Relaxed structures from a DFT study of AlClF2 adsorbed on Al/Ru-terminated RuAl(110)

They can include metastable forms and reference structures, such as a clean host or a free molecule. Learned potentials proposed many of the starting structures, and made any amorphous part.

A slab (Al33ClF2Ru32), relaxed in rev-vdW-DF2 with the first 32 atoms held:
68
Lattice="10.3674 0 0 -3.4558 9.7744 0 0 0 22.5" pbc="T T F"
Ru 0.864 1.222 6
Al 3.456 1.222 6
Ru 6.048 1.222 6
Al 8.639 1.222 6
Al 0 3.665 6
Ru 2.592 3.665 6
Al 5.184 3.665 6
Ru 7.776 3.665 6
Ru -0.864 6.109 6
Al 1.728 6.109 6
Ru 4.32 6.109 6
Al 6.912 6.109 6
Al -1.728 8.553 6
Ru 0.864 8.553 6
Al 3.456 8.553 6
Ru 6.048 8.553 6
Al 0 0 8.116
Ru 2.592 0 8.116
Al 5.184 0 8.116
Ru 7.776 0 8.116
Ru -0.864 2.444 8.116
Al 1.728 2.444 8.116
Ru 4.32 2.444 8.116
Al 6.912 2.444 8.116
Al -1.728 4.887 8.116
Ru 0.864 4.887 8.116
Al 3.456 4.887 8.116
Ru 6.048 4.887 8.116
Ru -2.592 7.331 8.116
Al 0 7.331 8.116
Ru 2.592 7.331 8.116
Al 5.184 7.331 8.116
Ru 0.867 1.226 10.214
Al 3.461 1.226 10.202
Ru 6.057 1.208 10.211
Al 8.648 1.239 10.223
Al -0.017 3.641 10.246
Al 5.188 3.648 10.208
Ru 2.596 3.668 10.21
Ru 7.787 3.677 10.246
Al 1.743 6.134 10.155
Ru 4.327 6.097 10.209
Al 6.916 6.114 10.191
Al 3.446 8.536 10.217
Al -1.734 8.551 10.207
Ru 0.853 8.558 10.208
Ru 6.034 8.556 10.206
Ru -0.863 6.096 10.253
Ru 2.6 0.028 12.287
Ru 4.315 2.41 12.302
Al 1.719 2.477 12.325
Al 6.89 2.456 12.327
Ru 0.915 4.932 12.275
Ru 6.038 4.914 12.268
Ru 2.534 7.262 12.303
Al 5.122 7.341 12.347
Ru 7.711 7.346 12.278
Al -0.05 7.367 12.345
Al 1.741 9.737 12.345
Al -3.441 9.763 12.322
Ru 4.307 9.767 12.279
Ru 9.486 2.383 12.419
Al 3.49 4.851 12.361
Al -1.736 4.907 12.464
F -1.59 5.011 14.407
Al -0.012 4.127 14.487
Cl 9.518 2.085 14.918
F 0.881 4.581 15.816

A slab (Al33ClF2Ru32), relaxed in rev-vdW-DF2 with the first 32 atoms held:
68
Lattice="10.3674 0 0 -3.4558 9.7744 0 0 0 22.5" pbc="T T F"
Ru 0.864 1.222 6
Al 3.456 1.222 6
Ru 6.048 1.222 6
Al 8.639 1.222 6
Al 0 3.665 6
Ru 2.592 3.665 6
Al 5.184 3.665 6
Ru 7.776 3.665 6
Ru -0.864 6.109 6
Al 1.728 6.109 6
Ru 4.32 6.109 6
Al 6.912 6.109 6
Al -1.728 8.553 6
Ru 0.864 8.553 6
Al 3.456 8.553 6
Ru 6.048 8.553 6
Al 0 0 8.116
Ru 2.592 0 8.116
Al 5.184 0 8.116
Ru 7.776 0 8.116
Ru -0.864 2.444 8.116
Al 1.728 2.444 8.116
Ru 4.32 2.444 8.116
Al 6.912 2.444 8.116
Al -1.728 4.887 8.116
Ru 0.864 4.887 8.116
Al 3.456 4.887 8.116
Ru 6.048 4.887 8.116
Ru -2.592 7.331 8.116
Al 0 7.331 8.116
Ru 2.592 7.331 8.116
Al 5.184 7.331 8.116
Ru 0.853 1.227 10.208
Al 3.446 1.206 10.217
Ru 6.034 1.225 10.206
Al 8.633 1.22 10.207
Al 0.006 3.67 10.202
Ru 2.601 3.652 10.211
Al 5.192 3.683 10.224
Ru 7.778 3.67 10.214
Ru -0.86 6.112 10.21
Al 1.733 6.092 10.208
Ru 4.331 6.121 10.245
Al 6.895 6.085 10.247
Ru 0.871 8.541 10.209
Al -1.713 8.577 10.155
Al 3.46 8.557 10.191
Ru 6.048 8.54 10.252
Al 5.122 0.01 12.346
Ru 7.71 0.016 12.278
Al 10.317 0.036 12.344
Al 1.741 2.407 12.345
Ru 4.307 2.436 12.279
Al 6.926 2.433 12.322
Ru -0.856 2.472 12.287
Al -1.737 4.92 12.324
Ru 0.859 4.854 12.302
Al 3.434 4.9 12.327
Ru -2.54 7.377 12.275
Ru 2.581 7.358 12.268
Ru -0.923 9.706 12.302
Ru 6.03 4.827 12.421
Al 0.034 7.295 12.36
Al 5.175 7.351 12.461
F 5.318 7.454 14.407
Al 6.896 6.572 14.486
Cl 6.065 4.528 14.92
F 7.786 7.035 15.814

A slab (Al33ClF2Ru32), relaxed in rev-vdW-DF2 with the first 32 atoms held:
68
Lattice="10.3674 0 0 -3.4558 9.7744 0 0 0 22.5" pbc="T T F"
Ru 0.864 1.222 6
Al 3.456 1.222 6
Ru 6.048 1.222 6
Al 8.639 1.222 6
Al 0 3.665 6
Ru 2.592 3.665 6
Al 5.184 3.665 6
Ru 7.776 3.665 6
Ru -0.864 6.109 6
Al 1.728 6.109 6
Ru 4.32 6.109 6
Al 6.912 6.109 6
Al -1.728 8.553 6
Ru 0.864 8.553 6
Al 3.456 8.553 6
Ru 6.048 8.553 6
Al 0 0 8.116
Ru 2.592 0 8.116
Al 5.184 0 8.116
Ru 7.776 0 8.116
Ru -0.864 2.444 8.116
Al 1.728 2.444 8.116
Ru 4.32 2.444 8.116
Al 6.912 2.444 8.116
Al -1.728 4.887 8.116
Ru 0.864 4.887 8.116
Al 3.456 4.887 8.116
Ru 6.048 4.887 8.116
Ru -2.592 7.331 8.116
Al 0 7.331 8.116
Ru 2.592 7.331 8.116
Al 5.184 7.331 8.116
Al 3.472 1.247 10.154
Ru 6.056 1.21 10.209
Al 8.644 1.227 10.191
Al 5.173 3.648 10.217
Al -0.006 3.663 10.207
Ru 2.581 3.671 10.208
Ru 7.761 3.669 10.206
Ru -0.861 6.112 10.214
Al 1.734 6.114 10.202
Ru 4.33 6.095 10.212
Al 6.921 6.126 10.223
Al -1.745 8.527 10.246
Al 3.461 8.535 10.208
Ru 0.868 8.555 10.21
Ru 6.059 8.564 10.246
Ru 0.866 1.208 10.253
Ru 2.645 0.045 12.273
Ru 7.767 0.027 12.267
Ru 4.262 2.374 12.303
Al 1.679 2.479 12.344
Al 6.851 2.454 12.347
Ru 9.439 2.458 12.279
Al 3.47 4.85 12.345
Al -1.713 4.875 12.322
Ru 0.872 4.915 12.286
Ru 6.035 4.88 12.278
Ru 2.587 7.297 12.303
Al 5.162 7.344 12.327
Al -0.008 7.363 12.324
Ru 7.758 7.27 12.42
Al 1.763 9.738 12.361
Al -0.007 0.019 12.462
F 0.142 0.126 14.407
Al -1.74 9.009 14.485
Cl 7.787 6.969 14.918
F -0.848 9.467 15.813

A slab (Al33ClF2Ru32), relaxed in rev-vdW-DF2 with the first 32 atoms held:
68
Lattice="10.3674 0 0 -3.4558 9.7744 0 0 0 22.5" pbc="T T F"
Ru 0.864 1.222 6
Al 3.456 1.222 6
Ru 6.048 1.222 6
Al 8.639 1.222 6
Al 0 3.665 6
Ru 2.592 3.665 6
Al 5.184 3.665 6
Ru 7.776 3.665 6
Ru -0.864 6.109 6
Al 1.728 6.109 6
Ru 4.32 6.109 6
Al 6.912 6.109 6
Al -1.728 8.553 6
Ru 0.864 8.553 6
Al 3.456 8.553 6
Ru 6.048 8.553 6
Al 0 0 8.116
Ru 2.592 0 8.116
Al 5.184 0 8.116
Ru 7.776 0 8.116
Ru -0.864 2.444 8.116
Al 1.728 2.444 8.116
Ru 4.32 2.444 8.116
Al 6.912 2.444 8.116
Al -1.728 4.887 8.116
Ru 0.864 4.887 8.116
Al 3.456 4.887 8.116
Ru 6.048 4.887 8.116
Ru -2.592 7.331 8.116
Al 0 7.331 8.116
Ru 2.592 7.331 8.116
Al 5.184 7.331 8.116
Ru 0.848 1.226 10.211
Al 3.438 1.22 10.207
Ru 6.034 1.225 10.209
Al 8.627 1.206 10.218
Al 0.013 3.68 10.223
Ru 2.599 3.68 10.245
Al 5.187 3.671 10.191
Ru 7.784 3.653 10.206
Ru -0.862 6.113 10.213
Al 1.71 6.085 10.246
Al 6.912 6.103 10.207
Ru 6.056 8.544 10.208
Al -1.725 8.56 10.202
Ru 0.865 8.557 10.21
Al 3.474 8.575 10.155
Ru 4.307 6.106 10.253
Al 10.328 0.001 12.345
Al 1.747 2.428 12.326
Ru 4.348 2.444 12.267
Al 6.941 2.39 12.346
Ru 9.501 2.43 12.279
Ru 6.083 4.832 12.278
Al 8.623 4.897 12.322
Ru -2.569 7.348 12.286
Al 0.032 7.334 12.324
Al 5.232 7.297 12.345
Ru 2.616 7.394 12.274
Ru 4.274 9.698 12.303
Ru -0.894 9.759 12.303
Al 5.139 0.02 12.36
Ru 0.812 4.85 12.419
Al 3.476 4.886 12.463
F 3.525 5.06 14.409
Al 2.162 6.247 14.485
Cl 0.513 4.779 14.916
F 2.294 7.243 15.812

A slab (Al33ClF2Ru32), relaxed in rev-vdW-DF2 with the first 32 atoms held:
68
Lattice="10.3674 0 0 -3.4558 9.7744 0 0 0 22.5" pbc="T T F"
Ru 0.864 1.222 6
Al 3.456 1.222 6
Ru 6.048 1.222 6
Al 8.639 1.222 6
Al 0 3.665 6
Ru 2.592 3.665 6
Al 5.184 3.665 6
Ru 7.776 3.665 6
Ru -0.864 6.109 6
Al 1.728 6.109 6
Ru 4.32 6.109 6
Al 6.912 6.109 6
Al -1.728 8.553 6
Ru 0.864 8.553 6
Al 3.456 8.553 6
Ru 6.048 8.553 6
Al 0 0 8.116
Ru 2.592 0 8.116
Al 5.184 0 8.116
Ru 7.776 0 8.116
Ru -0.864 2.444 8.116
Al 1.728 2.444 8.116
Ru 4.32 2.444 8.116
Al 6.912 2.444 8.116
Al -1.728 4.887 8.116
Ru 0.864 4.887 8.116
Al 3.456 4.887 8.116
Ru 6.048 4.887 8.116
Ru -2.592 7.331 8.116
Al 0 7.331 8.116
Ru 2.592 7.331 8.116
Al 5.184 7.331 8.116
Ru 0.862 1.227 10.217
Al 3.453 1.231 10.205
Ru 6.047 1.212 10.214
Al 8.632 1.21 10.224
Al 0.01 3.673 10.205
Ru 2.601 3.671 10.221
Al 5.199 3.666 10.211
Ru 7.783 3.662 10.207
Ru -0.864 6.118 10.211
Al 1.722 6.104 10.165
Ru 4.328 6.097 10.214
Al -1.745 8.544 10.21
Ru 6.039 8.549 10.219
Ru 0.849 8.563 10.207
Al 3.454 8.566 10.246
Al 6.924 6.104 10.253
Ru 2.567 0.01 12.282
Ru -0.837 2.444 12.281
Ru 4.341 2.445 12.285
Al 6.929 2.455 12.33
Al -1.653 4.862 12.3
Ru 0.912 4.936 12.284
Ru 2.541 7.307 12.326
Al 5.085 7.353 12.281
Al 1.7 9.753 12.321
Al 6.899 9.761 12.339
Ru 7.772 0.04 12.381
Al 1.746 2.471 12.357
Al 3.499 4.903 12.384
Ru 6.106 4.86 12.37
Al -0.034 7.348 12.358
Ru 7.782 7.309 12.379
Cl 6.334 6.5 14.226
Al 3.231 8.078 14.515
F 4.183 9.51 14.722
F 2.864 7.45 16.009
